* Y6As5Bi (C2/m): MACE-MPA-0 (machine-learned potential) volume 26.0 Å³ per atom
* ZrAuAl2 (P4/mmm), Li substituting for Au, 1 in 8: DFT-r2SCAN lattice constant a 4.179 Å, lattice constant c 3.982 Å, mean distance from the doped site to its 12 nearest neighbours 2.904 Å, change in volume per atom 0.003 %
* Ca2Mn2O2SSe (P1), substitutional Al impurity at the Mn site (9-fold site), 1-in-8 replacement: DFT-HSE06 computed widest gap near the Fermi level 1.812 eV, computed gap between filled and empty levels 1.012 eV, net spin moment of the cell 4 μB, largest spin moment on one atom 4.160 μB
* Na2ThAs2 (P-3m1), (10-11) surface, 17.2 Å film: DFT-HSE06 computed smallest direct gap 0.658 eV
* V6RuPd (Pm-3), neutral Ru-on-vanadium antisite defect, 32-site supercell: r2SCAN+SOC density of states within about 0.4 eV of the Fermi level 0.915 states/eV per atom
* Mo3SnS7Te (P3m1), Sc substituting for Mo (site 1 of 3), 1 in 9: r2SCAN+rVV10 lattice constant a 3.364 Å, lattice constant c 24.82 Å, mean distance from the doped site to its 6 nearest neighbours 2.583 Å, change in volume per atom 1.440 %
* Pb6SSe4Te (P1), neutral S-on-Pb antisite (next to 6 Se), 36-atom cell: DFT-r2SCAN mean outward shift of the defect site's first shell of neighbours 0.057 Å, largest shift of a host atom 0.282 Å
* ordered Mg0.5Hg0.25Zn0.25Te (P3m1): DFT-r2SCAN hole mass (harmonic mean over directions) 0.255 m_e
* Sc5Bi2Sb2Te (C2/m): DFT-PBEsol volume 25.1 Å³ per atom
* HgGaTeI (P3m1), 2D form, 1-layer slab: HSEsol electron effective mass 0.13 electron masses
* ordered Cd0.5Hg0.5S0.25Se0.75 (P3m1), neutral S-on-Se antisite defect (site 1 of 3), pure-element reservoirs, 32-atom supercell: DFT-HSE06 (remark: doubtful: it includes the strain energy of another functional's geometry) formation energy 0.02 eV
* Pd5AuIn2 (I4/mmm), neutral vacant Pd site (next to 2 Au, 4 In and 6 Pd), 32-site supercell: DFT-HSE06 density of states within about 0.4 eV of the Fermi level 0.250 states/eV per atom
* FrSnBr3 (Pm-3m), neutral Fr self-interstitial, pure-element reservoirs, 35-atom supercell: LAK (remark: doubtful: it includes the strain energy of another functional's geometry) formation energy 0.13 eV
* K2PdZnCdCl8 (Cm): rev-vdW-DF2 (remark: doubtful) hole mass (harmonic mean over directions) 3.685 m_e
* Ru3Ir2NiAl2 (P4/mmm), (110) surface plane, 9.6 Å thick: DFT-HSE06 computed band gap 0.00 eV
* ordered CaBiO2I0.25Br0.75 (Cm): optB88-vdW computed band gap 3.21 eV
* Hf2Co3Al (P63/mmc), (10-10) surface, 8.7 Å film: DFT-PBEsol magnetic moment 0.09 μB per atom
* RhPdCuIn (F-43m): HSE03 Poisson's ratio (Hill average) 0.332
* K3ScH2F4 (C2/m): DFT (LDA) (remark: doubtful) electron effective mass 7.62 electron masses
* Hf5ZrC3O2 (P1): DFT-PBEsol density of states within about 0.4 eV of the Fermi level 0.276 states/eV per atom, shear modulus (Hill average) 125.5 GPa, Young's modulus (Hill average) 313.8 GPa, energy of mixing from Zr6C3O2 and Hf6C3O2 in the C2/m structure -1.797 meV/atom, Poisson's ratio (Hill average) 0.250, longitudinal speed of sound in a polycrystal 5.555 km/s
* CaLa2Zn (P4/mmm), neutral vacant La site, 32-site supercell: optPBE-vdW density of states within about 0.4 eV of the Fermi level 1.299 states/eV per atom
* CdHg5Te6 (P31m): DFT-HSE06 (remark: doubtful: the gap is so narrow that the bands may be inverted) hole mass (harmonic mean over directions) 0.093 m_e
* ordered Mg0.25Zn0.5Hg0.25Se0.25Te0.75 (Pm): DFT-HSE06 (remark: doubtful: it includes the strain energy of another functional's geometry) formation energy -0.69 eV per atom
* InGa3BP5 (R3m), (11-20) surface plane, 3.8 Å thick: DFT-r2SCAN ionization energy 5.60 eV
* ScGa2Al3N6 (P3m1), substitutional S impurity at the N site (site 4 of 6), 1-in-18 replacement: DFT-HSE06 (remark: doubtful: the cell isn't fully relaxed) computed widest gap near the Fermi level 2.391 eV, computed gap between filled and empty levels 0.705 eV, net spin moment of the cell 1 μB, largest spin moment on one atom 0.053 μB
* BaAl4O7 (Pmn2_1), substitutional Ga impurity at the Al site (site 2 of 2), dopant: Ga, 12.5%: DFT-PBEsol median energy of the optical transitions 10.51 eV
* RuCu3Al8 (Pm-3m), substitutional Zn impurity at the Cu site, 1-in-6 replacement: r2SCAN+SOC density of states within about 0.4 eV of the Fermi level 0.389 states/eV per atom
* Pd4Ag3Ga (I4/mmm), (100) surface plane, 10.4 Å thick: DFT-HSE06 work function 4.62 eV
* TiCoNi4Al4 (Cm), (010) surface, 6.1 Å film: DFT-HSE06 computed band gap 0.00 eV
* TiMoSe3Te (P3m1), neutral Te-on-Se antisite defect (site 3 of 3), 24-site supercell: rVV10 density of states within about 0.4 eV of the Fermi level 0.406 states/eV per atom
* V3Al2C (P4_132): DFT-r2SCAN lattice constant a 6.639 Å
* Nb8Mo, (110) film, about 14 Å thick, with Ti for the outermost Nb: DFT-r2SCAN (remark: doubtful) work function 3.92 eV